DFT results

ZrNb₃N₄ (Pm3̄m)
functional: GGA-PBE
remark: doubtful: the cell and its end members may not have kept one structure
mixing energy relative to ZrN and NbN in the Fm3̄m structure: -0.951 meV/atom